Calculated properties

We ran DFT (r2SCAN) on ordered ZnSe₀.₂S₀.₈ in No. 119 and found that its vibrational free energy at 50 K is 37 meV atom⁻¹, its vibrational free energy at 100 K is 33 meV atom⁻¹, its vibrational free energy at 200 K is 16 meV atom⁻¹, its vibrational free energy at 298 K is -11 meV atom⁻¹, its vibrational free energy at 600 K is -136 meV atom⁻¹ and its vibrational free energy at 1000 K is -361 meV atom⁻¹.
When Cs2Pd3S4 in Fmmm is calculated with r2SCAN+rVV10, the vibrational free energy at 50 K is 32 meV atom⁻¹, the vibrational free energy at 100 K is 26 meV atom⁻¹, the vibrational free energy at 200 K is 4 meV atom⁻¹, the vibrational free energy at 298 K is -28 meV atom⁻¹, the vibrational free energy at 600 K is -169 meV atom⁻¹ and the vibrational free energy at 1000 K is -416 meV atom⁻¹.
We ran r2SCAN+rVV10 on Sn3GeS4 in Pm and found that its vibrational free energy at 50 K is 28 meV atom⁻¹, its vibrational free energy at 100 K is 23 meV atom⁻¹, its vibrational free energy at 200 K is 0.0 meV atom⁻¹, its vibrational free energy at 298 K is -34 meV atom⁻¹, its vibrational free energy at 600 K is -179 meV atom⁻¹ and its vibrational free energy at 1000 K is -432 meV atom⁻¹.
When La₃MnS₆ in No. 36 is calculated with r2SCAN+rVV10, the vibrational free energy at 50 K is 32 meV atom⁻¹, the vibrational free energy at 100 K is 27 meV atom⁻¹, the vibrational free energy at 200 K is 8 meV atom⁻¹, the vibrational free energy at 298 K is -22 meV atom⁻¹, the vibrational free energy at 600 K is -157 meV atom⁻¹ and the vibrational free energy at 1000 K is -396 meV atom⁻¹.
When perovskite KNiF3 in Pm-3m is calculated with r2SCAN+U, the vibrational free energy at 50 K is 44 meV atom⁻¹, the vibrational free energy at 100 K is 41 meV atom⁻¹, the vibrational free energy at 200 K is 28 meV atom⁻¹, the vibrational free energy at 298 K is 5 meV atom⁻¹, the vibrational free energy at 600 K is -106 meV atom⁻¹ and the vibrational free energy at 1000 K is -312 meV atom⁻¹.
When V₃Sb₂ in No. 12 is calculated with DFT (r2SCAN), the vibrational free energy at 50 K is 33 meV atom⁻¹, the vibrational free energy at 100 K is 30 meV atom⁻¹, the vibrational free energy at 200 K is 12 meV atom⁻¹, the vibrational free energy at 298 K is -15 meV atom⁻¹, the vibrational free energy at 600 K is -144 meV atom⁻¹ and the vibrational free energy at 1000 K is -373 meV atom⁻¹.
When Ca₂Al₂Se₅ in No. 164 is calculated with r2SCAN+rVV10, the vibrational free energy at 50 K is 34 meV atom⁻¹, the vibrational free energy at 100 K is 30 meV atom⁻¹, the vibrational free energy at 200 K is 11 meV atom⁻¹, the vibrational free energy at 298 K is -18 meV atom⁻¹, the vibrational free energy at 600 K is -149 meV atom⁻¹ and the vibrational free energy at 1000 K is -382 meV atom⁻¹.
We ran r2SCAN+rVV10 on Mg₂Al₂Te₂S₃ in No. 164 and found that its vibrational free energy at 50 K is 39 meV atom⁻¹, its vibrational free energy at 100 K is 36 meV atom⁻¹, its vibrational free energy at 200 K is 19 meV atom⁻¹, its vibrational free energy at 298 K is -7 meV atom⁻¹, its vibrational free energy at 600 K is -129 meV atom⁻¹ and its vibrational free energy at 1000 K is -350 meV atom⁻¹.
When RbO₂H₂F in No. 113 is calculated with DFT (r2SCAN), the vibrational free energy at 50 K is 141 meV atom⁻¹, the vibrational free energy at 100 K is 137 meV atom⁻¹, the vibrational free energy at 200 K is 123 meV atom⁻¹, the vibrational free energy at 298 K is 102 meV atom⁻¹, the vibrational free energy at 600 K is 8 meV atom⁻¹ and the vibrational free energy at 1000 K is -161 meV atom⁻¹.
When Nb₂NiRuSn₂ in No. 122 is calculated with DFT (r2SCAN), the vibrational free energy at 50 K is 33 meV atom⁻¹, the vibrational free energy at 100 K is 30 meV atom⁻¹, the vibrational free energy at 200 K is 14 meV atom⁻¹, the vibrational free energy at 298 K is -13 meV atom⁻¹, the vibrational free energy at 600 K is -139 meV atom⁻¹ and the vibrational free energy at 1000 K is -365 meV atom⁻¹.
We ran DFT (r2SCAN) on VIrGe in No. 216 and found that its vibrational free energy at 50 K is 37 meV atom⁻¹, its vibrational free energy at 100 K is 35 meV atom⁻¹, its vibrational free energy at 200 K is 20 meV atom⁻¹, its vibrational free energy at 298 K is -5 meV atom⁻¹, its vibrational free energy at 600 K is -124 meV atom⁻¹ and its vibrational free energy at 1000 K is -340 meV atom⁻¹.
We ran r2SCAN+rVV10 on MnC12N4H8Se2Cl2 in P-1 and found that its vibrational free energy at 50 K is 172 meV atom⁻¹, its vibrational free energy at 100 K is 171 meV atom⁻¹, its vibrational free energy at 200 K is 163 meV atom⁻¹, its vibrational free energy at 298 K is 152 meV atom⁻¹, its vibrational free energy at 600 K is 93 meV atom⁻¹ and its vibrational free energy at 1000 K is -25 meV atom⁻¹.